Computed values

Calculations on Mg3Y4Co2 (No. 10) (-0.75% strain applied along the [100] axis) with DFT-HSE06 yield a near-Fermi-level density of states (DOS, window half-width ≈ 0.2 eV) of 0.561 states/eV per atom.

With DFT-r2SCAN, we obtain for Zr2Ir2Al3Ga (No. 8) (under biaxial strain of +1% in the (010) plane) a near-Fermi-level density of states (DOS, window half-width ≈ 0.2 eV) of 0.420 states/eV per atom, a strain energy E_s of 2.214 meV/atom and an average in-plane stress (tensile positive) of 2.033 GPa.

Calculations on FeAlSn (No. 107) (+2.25% equibiaxial strain in (001), other strain components zero) with LAK yield a near-Fermi-level density of states (DOS, window half-width ≈ 0.2 eV) of 0.580 states/eV per atom, a Fermi velocity averaged over the Fermi surface of 5.436 10⁵ m/s, a spin polarization near the Fermi level of -20.66 % and a largest atomic spin magnetic moment of 2.590 μB.

Calculations on Lu4FeZn3 (No. 123) (keeping the Sc4FeZn3 lattice) with DFT-PBEsol yield a near-Fermi-level density of states (DOS, window half-width ≈ 0.2 eV) of 0.758 states/eV per atom, a shear modulus (VRH average) of 49.05 GPa, an E_VRH of 130.6 GPa, a c11 of 176.3 GPa, a c12 of 100.9 GPa and a c13 of 112.1 GPa.

Calculations on Mo3Pd5 (No. 25) with DFT-HSE06 yield a near-Fermi-level density of states (DOS, window half-width ≈ 0.2 eV) of 0.472 states/eV per atom.

Calculations on Ti2HfMoC4 (No. 12) (+1.5% equibiaxial strain in (001), other strain components zero) with DFT-r2SCAN yield a near-Fermi-level density of states (DOS, window half-width ≈ 0.2 eV) of 0.329 states/eV per atom, a strain energy E_s of 10.00 meV/atom and an average in-plane stress (tensile positive) of 9.605 GPa.

Calculations on CoNi3Al4 (No. 47) (+2% equibiaxial strain in (100), other strain components zero) with DFT (LDA) yield a near-Fermi-level density of states (DOS, window half-width ≈ 0.2 eV) of 0.492 states/eV per atom.

Calculations on La2Pd4Al3Si (No. 115) (under biaxial strain of +0.8% in the (100) plane) with rMS-RPBEl (remark: doubtful) yield a near-Fermi-level density of states (DOS, window half-width ≈ 0.2 eV) of 0.622 states/eV per atom.

Calculations on TaPtS2Se2 (P2/m) (at 4 GPa) with r²SCAN+D3(BJ) yield a near-Fermi-level density of states (DOS, window half-width ≈ 0.2 eV) of 0.535 states/eV per atom.

Calculations on Ti2Ge (No. 140) with DFT-PBEsol yield a near-Fermi-level density of states (DOS, window half-width ≈ 0.2 eV) of 0.525 states/eV per atom.

Calculations on LiMgLa2Ru2Si4 (C222) (+3% biaxial strain in the (001) plane, other dimensions held) with DFT-r2SCAN yield a near-Fermi-level density of states (DOS, window half-width ≈ 0.2 eV) of 0.737 states/eV per atom, a strain energy E_s of 22.69 meV/atom and an average in-plane stress (tensile positive) of 6.033 GPa.

Calculations on Ta3Zn (No. 223) with OFR2 (remark: doubtful) yield a near-Fermi-level density of states (DOS, window half-width ≈ 0.2 eV) of 1.262 states/eV per atom.